compound & space group & case & method & remark & result \\
\hline
trigonal Cu2Al3 & P-3m1 & point defect V_{Al} & DFT (PBEsol) & the same calculation in r2SCAN missed its lab check on diffusion in compounds; its lowest form is Cu vacancy plus Cu on Al's site & migration barrier in the basal plane 0.93 eV; activation energy for diffusion in the basal plane (formation + migration), stoichiometric crystal at 300 °C 1.16 eV; migration energy in the basal plane, referenced to the lowest-energy metastable state on the migration path 0.63 eV; E_m along c 0.95 eV; Q∥c (formation plus migration), stoichiometric crystal at 300 °C 1.18 eV; migration barrier along the c axis relative to the lowest metastable state on the path 0.65 eV \\
polar orthorhombic (Pca21) Hf0.5Zr0.5O2 with Sn on 6.25% of the cation sites and uncompensated vacancies on 1.56% of the O sites & - & stress-free, one quasi-random Hf15Zr15Sn2O63 cell & r2SCAN meta-GGA & not checked against measurements & unit-cell edge length a 5.282 angstrom; lattice parameter b 5.042 angstrom; unit-cell dimension along the c axis 5.088 angstrom \\
CH overlayer on Ti5Si3(0001) with both Si and Ti exposed & - & in-plane cell area 1.44 nm² & optB88-vdW//rev-vdW-DF2 & not checked against measurements; the surface itself rearranges; its magnetic state may differ from rev-vdW-DF2's; the program warned about an electronic state & average formation energy per adsorbate with respect to CH4 and H2 gases, 9.7 adsorbates/nm² 1.21 eV \\
substitutional F at the O site in amorphous InGaZnO4 & - & site-averaged value & HSE06 hybrid DFT & a learned potential made the glass; not checked against measurements; some sites trap no further electrons; some of its traps are shallow in r2SCAN, and may ionise in a larger cell & (+1/-1) CTL below the CBM -0.78 eV \\
a free-standing (010) film of 6 cation layers cut from polar orthorhombic (Pca21) Hf0.5Zr0.5O2 & - & polar axis c, Hf and Zr in alternate planes, with 2 NH3 taken up on each face per 27 Å² cell & r²SCAN+rVV10 & not checked against measurements & effective coordination number (ECN) in cation layer 1 from the surface, top and bottom averaged 6.6; effective coordination number (ECN) in cation layer 2 from the surface, top and bottom averaged 6.8; effective coordination number (ECN) in cation layer 3 from the surface, top and bottom averaged 6.8 \\
monoclinic hafnium oxide & - & point defect La_{Hf}, net charge -1 e & HSE06 hybrid DFT & - & minimum lanthanum–oxygen separation r_min 2.22 angstrom; spring constant for stretching between lanthanum and the closest oxygen atom 8.4 eV/Å²; d(La–O) for the 2nd closest O atom 2.24 angstrom; radial La–O force constant k_r (2nd closest neighbouring O atom) 7.2 eV/Å²; interatomic distance r(La–O) to the 3rd closest O atom 2.29 angstrom; spring constant for stretching between lanthanum and the 3rd closest oxygen atom 6.6 eV/Å² \\
gas-phase reaction TiCp(NH2)3 → TiCp(NH2)2 + NH2 & - & - & PBE0-D3(BJ) & not checked against measurements & enthalpy of bond dissociation at 298 K 300.2 kJ/mol; reaction entropy at 298 K and 1 bar 182 J/(mol K) \\
pristine Ru(0001) & - & reaction [C5H6O2]H* + Hf(NEtMe)4 → [C5H6O2]Hf(NEtMe)3* + HNEtMe (Hf(NEtMe)4 = tetrakis(ethylmethylamido)hafnium) at a full inhibitor layer of acetylacetone (enol) (bound by Hacac → C5H7O2* + ½ H2; 2.5 per nm²), A = 1.57 nm² per cell & rev-vdW-DF2//r²SCAN+rVV10 & not checked against measurements & ΔE_rxn (separated reactants → adsorbed products) -1.29 eV; ΔE_r for non-interacting reactants going to non-interacting products -0.68 eV \\
clean RuAl(110) & - & O atom (in O3Ru; bonded to Ru, and to 2 Al and Ru of the surface) of reacted RuO4 (split into O2Ru (on Al and Ru) and 2 × O (on Al and Ru)), at a coverage of 1.00/nm² & PBEsol ΔSCF on r²SCAN+rVV10 geometries & its lab check passed, but had no case like this; other products may be lower & binding energy E_b of the oxygen 1s level with respect to the Fermi energy after calibration to one experimental line 530.15 eV \\
a-In2O3 & - & In atom (bonded to 5 O; 2.95 Å from the defect) at an O vacancy (charge +2; the missing O was bonded to 4 In; nearest metals In at 2.2 Å, In at 2.5 Å, In at 2.9 Å, In at 3.0 Å and In at 3.6 Å) & r2SCAN meta-GGA & such values missed their lab check, which had only other elements; a learned potential made the glass & ¹¹⁵In nuclear quadrupole coupling constant (C_Q) 295 MHz; EFG tensor asymmetry 0.46 \\
electron-attachment-induced cleavage of vapor-phase WH2F4 into neutral WH2F3 and the atomic fluorine anion & - & - & ωB97M-V//ωB97X-D3(BJ) & not checked against measurements & 0 K thermochemical threshold energy 1.45 eV \\
TaCl2⁺ + I + 2e⁻ channel in electron ionization of gaseous TaCl2I & - & - & r²SCAN-D4//ωB97X-D3(BJ) & not checked against measurements; includes a large, rough spin-orbit shift; a ground state's spin is unsure & 0 K thermochemical threshold energy 11.07 eV \\
electron-induced dipolar dissociation of gaseous SiH2F into H⁻ and SiHF⁺ & - & - & CCSD(T)//ωB97X-D3(BJ) & not checked against measurements & 0 K thermochemical threshold energy 11.22 eV \\
O vacancy with added H near the interface of SiO2 on the polar faces of GaN & - & amorphous SiO2 on GaN(0001) (Ga face), interface no. 1, 0.7 Å from the interface into the SiO2 & HSE06 hybrid DFT & one site in one model & net spin moment, q = +1 0.00 μ_B; shortest bond length of the H atom, to Si, charge state +1 1.6 angstrom; atomic charge of H in the intrinsic atomic orbital basis, charge state +1 -0.21 e \\
cubic Ni (nickel) & Fm-3m & O adatom on the (111) surface, O at the A-type step, bound to 2 step-edge Ni, unreconstructed vicinal (557) surface, terrace width 12.0 Å, one O per 7.3 Å of step length & DFT (PBEsol) & - & μ(O) 0.2 μ_B \\
gas-phase reaction Ti(OtBu)4 + NH3 → Ti(NH2)(OtBu)3 + tBuOH & - & - & ωB97M(2)//PBE0-D3(BJ) & not checked against measurements; the saddle lies below the separated products; the barrier from the reactants' complex may be much higher & one-step activation enthalpy at 298 K relative to the separated reactants 67.0 kJ/mol \\
polar orthorhombic (Pca21) ZrO2 with Mg on 3.12% of the cation sites and compensating vacancies on 1.56% of the O sites & - & single-domain (001) epitaxial film at 0% in-plane biaxial strain, single Zr31MgO63 SQS, 1 ∥ long axis, 3 ∥ polarization defined relative to the fluorite phase & DFT (PBEsol) & not checked against measurements & e33 -1.38 C/m2; e31 -1.37 C/m2; e32 -1.72 C/m2; e15 -0.24 C/m2; e24 0.75 C/m2 \\
dried a-SiO2 substrate with strained Si exposed at the surface and free OH at 1.4 groups/nm² & - & reaction C4H9S* → C4H8 + SH* at a full inhibitor layer of butanethiol (bound by BuSH → C4H9S* + H*; 0.7 per nm²), A = 1.45 nm² per cell & ωB97M-V//r²SCAN+rVV10 & r2SCAN+rVV10 missed its lab check on layers' densities and losses; one patch of a glass that a learned potential made; the slab has a lower form & activation energy barrier 2.58 eV; reaction energy to the adsorbed products 0.89 eV; E_rxn, separated final state 1.35 eV; ΔE_des (gaseous product) 0.46 eV \\
amorphous indium gallium zinc oxide with an atomic ratio of In:Ga:Zn = 1:3:2 & - & Ga atom (bonded to 4 O; 3.51 Å from the defect) at an O vacancy holding two H (charge +2; as one H on metal and a hydroxyl; the missing O was bonded to 2 In and 1 Ga; nearest metals Ga at 1.9 Å, In at 2.1 Å, In at 2.2 Å, Ga at 3.2 Å and Ga at 3.2 Å) & r2SCAN meta-GGA & not checked against measurements; a learned potential made the glass; without the cell's charged background, about 0.2 eV higher per unit of positive charge; with the core hole its sign may differ & initial-state contribution to the Ga 1s binding energy shift from the average over Ga atoms in the defect-free film 0.16 eV; Ga 1s binding energy shift in the initial-state approximation, relative to the same atom without the defect 0.14 eV \\
wurtzite-type GaN with magnesium substituted on 16.7% and tantalum on 8.33% of the cation sites & - & cell and ions relaxed to zero stress, single Ga36Mg8Ta4N48 SQS cell & HSE06 hybrid DFT & this method missed its lab check & calculated band gap E_g (counting any defect levels) 3.04 eV \\
electron-induced dipolar dissociation of gaseous BH(OH)2 into H⁻ and B(OH)2⁺ & - & - & ωB97M-V//ωB97X-D3(BJ) & not checked against measurements & 0 K thermochemical threshold energy 10.43 eV \\
[NiF(OH)(H2O)4] (solvent: water) & - & geometry: octahedral, multiplicity: 3 & ωB97M-V/SMD//B3LYP-D4 with no outer waters & - & Ni IAO atomic charge 1.40 e; F ligand charge (IAO) -0.86 e; mean IAO charge of the aqua ligands 0.07 e; hydroxide ligand IAO charge -0.83 e; most positive H atomic charge (IAO) 0.427 e; electron spin population at the nickel centre 1.79 \\
gas-phase reaction MoOF4 + SiH(OSiH3)3 → MoH(OSi(OSiH3)3)F4 & - & second reactant: a molecular model of a hydride; surface modeled: silica & ωB97M-V//ωB97X-D3(BJ) & not checked against measurements & enthalpy barrier at 298 K with respect to the free reactants on the singlet potential energy surface 119.0 kJ/mol \\
Mo & Im-3m & interstitial O at the coherent twin boundary on (112) & r2SCAN meta-GGA & - & QTAIM charge of O at the energetically most favorable site in the fault -1.29 e; d_min(O–X) at the minimum-energy site in the fault, X = any neighbouring atom 2.025 angstrom; Q_Bader(O), far from the fault -1.28 e; nearest-neighbor distance of O far from the fault 1.954 angstrom; relaxation volume at a bulk-like site far from the fault plane 8.5 Å³ \\
gas-phase ligand exchange Si(CH3)3(N(CH3)2) + SiH3N(CH3)2 → Si(CH3)2(N(CH3)2)2 + SiH3CH3 & - & - & transition-state theory with Eckart tunneling on PBE0-D3(BJ)//ωB97X-D3(BJ) & not checked against measurements & log10(k_∞/cm³ molecule⁻¹ s⁻¹) at 100 °C -47.2; log10(k_∞/cm³ molecule⁻¹ s⁻¹) at 200 °C -41.0; log10(k_∞/cm³ molecule⁻¹ s⁻¹) at 300 °C -36.9; log10(k_∞/cm³ molecule⁻¹ s⁻¹) at 400 °C -34.1 \\
Ti(NH3)Cp adsorbed on N/Ti-terminated TiN(100) & - & - & r²SCAN+rVV10//rev-vdW-DF2 & the same calculation in rev-vdW-DF2 missed its lab check & formation energy relative to Ti(s), CH4(g), NH3(g) and H2(g) 4.62 eV \\
Si0.5Ge0.5(001)-(2×1) at the Si in-plane lattice parameter (ε = −2.0%), otherwise clean & - & reaction SiCl3* → SiCl2* + Cl* (decomposition of an adsorbed fragment; the group's Cl moves to a surface Si atom that is two bonds from its site, and its Si atom bonds to a surface Ge atom that is two bonds from its site) at the two atoms of one dimer (Si-SiCl3 and Si-Cl), A = 2.36 nm² per surface cell & rev-vdW-DF2//r²SCAN+rVV10 & r2SCAN+rVV10 missed its lab check on barriers; a state with two lone dangling bonds may have a lower, spin-polarized form; one random arrangement of the alloy; the reference surface relaxed to a lower form & reaction barrier 0.65 eV; reverse activation barrier E_a(rev) 0.42 eV \\
hexagonal TaSi2 (tantalum disilicide) & P6222 & Ge diffusing by the vacancy mechanism, Si-site substitutional–vacancy pair, vacancy also on the Si site & r2SCAN meta-GGA & this method missed its lab check & activation energy of diffusion at a fixed vacancy concentration 0.68 eV \\
SiH2SiH2 adsorbed on Si-terminated C54-TiSi2(111) & - & - & r²SCAN+rVV10//rev-vdW-DF2 & the same calculation in rev-vdW-DF2 missed its lab check & formation energy relative to SiH4(g) and H2(g) -0.49 eV \\
bare W(110) versus amorphous SiO2 with 4.1 OH per nm² & - & initial uptake of tetrakis(dimethylamido)zirconium after the inhibitor acetic acid (100 Pa; a full layer wherever it stays), precursor at 10 Pa & transition-state theory on r²SCAN+rVV10 (no better than guessing on published processes) & this method missed its lab check on sticking probabilities; first steps on ideal surfaces, not a film's selectivity; one patch of a glass that a learned potential made; the limits are for a further step that takes 1 s or no time; the slab has a lower form; this approach missed its lab check on selectivity; uptake on SiO2 is rough; uptake on W(110) is rough & lower limit of log10 of the uptake-rate ratio W(110)/SiO2 at 150 °C -32.3; lower limit of log10 of the uptake-rate ratio W(110)/SiO2 at 250 °C -26.5; maximum log10 ratio of uptake rates, W(110) over SiO2, at 150 °C (upper bound) -23.6; maximum log10 ratio of uptake rates, W(110) over SiO2, at 250 °C (upper bound) -19.5 \\
defective WZ Zn0.67Mg0.33O with an uncompensated vacancy fraction of 6.25% on the O sublattice & - & cell and ions relaxed to zero stress, single Zn32Mg16O45 SQS cell & r²SCAN+rVV10 & not checked against measurements & piezoelectrically stiffened longitudinal sound velocity along the c axis 6.42 km s⁻¹ \\
the reaction RhF5* + AlH3F* → RhHF5* + AlH2F* on Rh(111) & - & - & optB88-vdW//rev-vdW-DF2 & the same calculation in rev-vdW-DF2 missed its lab check; a much lower path may exist; only an estimate, as no saddle converged; further bonds break past the saddle & reaction barrier referenced to the separately adsorbed reactants 2.05 eV \\